C-type yttrium oxide, native oxygen interstitial neighboring a hafnium atom occupying an yttrium lattice site, charge -2, C1 symmetry, local vibrational mode: the 3rd highest of 3, mostly of atoms other than the defect's O by HSE06 at r2SCAN's lattice (remark: its lab check passed, but had no case like this; may lie within the host's longitudinal optical band) -> harmonic vibrational frequency 628 cm^-1
amorphous InGaZnO4 with 6.9 OH per nm², band of the bend of OH bonded to Ga (one mode per cell) at the reacting site after the step O-H* + O-AlCl2* → (O)2AlCl* + HCl (earlier: AlCl3 monomer binds at O-H and loses Cl as HCl), 1.2 nm² cell by r2SCAN+rVV10 (remark: such values missed their lab check in r2SCAN+rVV10; one small patch, and a learned potential made the glass; other bonds also changed, which the equation doesn't show; the product may have lower forms) -> harmonic frequency 819 cm^-1, vibrational wavenumber in the harmonic approximation with hydrogen exchanged for deuterium 606 cm^-1
α-gallium nitride, gallium vacancy neighboring a sulfur atom occupying a nitrogen lattice site, charge -2, Cs symmetry, local vibrational mode: the 2nd highest of 4, in a phonon gap by DFT-r2SCAN (remark: its lab check passed, but had no case like this) -> harmonic vibrational frequency 401 cm^-1, harmonic LVM frequency with the defect's S as S-34 instead of S-32 396 cm^-1
4H-silicon carbide, magnesium atom occupying a silicon lattice site neighboring an arsenic atom occupying a silicon lattice site, 4H polytype, charge -1, C1 symmetry, local vibrational mode: the 2nd highest of 5, mostly of atoms other than the defect's Mg, in a phonon gap by DFT-r2SCAN (remark: its lab check passed, but had no case like this; the structure may be metastable in r2SCAN) -> harmonic vibrational frequency 711 cm^-1, harmonic frequency with ²⁶Mg replacing ²⁴Mg at the defect's Mg site 710 cm^-1, harmonic wavenumber for ¹²C → ¹³C isotopic substitution at a site 2.06 Å from the Mg atom of the defect 693 cm^-1
adsorbate-free Co(0001), band of the bend of CH bonded to two C (the 3rd highest in wavenumber of 3 such; one mode per cell) at the reacting site after the step aniline → NHPh* + H* (aniline dissociates at a bond to H), cell area 0.8 nm² by rev-vdW-DF2 (remark: such values missed their lab check in r2SCAN+rVV10; the product may have lower forms) -> harmonic frequency 801 cm^-1
2H-tungsten diselenide [P6_3/mmc], hydrogen in an interstitial position neighboring a niobium atom occupying a tungsten lattice site, 2H polytype, at the measured lattice, charge 0, C2v symmetry, local vibrational mode: the 3rd highest of 4 by DFT-HSE06 -> harmonic vibrational frequency 781 cm^-1
Ir(111) surface with a (2×2) overlayer of O in fcc hollows at 0.25 ML coverage, band of the skeletal bend at CH bonded to two C and Ru (mixed with the C-C stretch of CH bonded to two C and Ru; the highest in wavenumber of 3 such; one mode per cell) at the reacting site after the step Ru(EtCp)2 → C14H17Ru* + H* (Ru(EtCp)2 dissociates at a C-H bond of an ethyl's CH3), cell area 1.0 nm² by DFT-PBEsol (remark: such values missed their lab check in r2SCAN+rVV10; the product may have lower forms) -> harmonic frequency 887 cm^-1
theta-Al2O3 [C2/m], vacancy of Al next to interstitial H, charge 0, C1 symmetry, local vibrational mode: the only one, mainly a stretch of O-H by DFT-r2SCAN -> harmonic vibrational frequency 3710 cm^-1, harmonic vibrational frequency of the deuterated defect (H → D) 2700 cm^-1, harmonic frequency ω with an O atom 0.97 Å away from the defect's H labeled as ¹⁸O instead of ¹⁶O 3698 cm^-1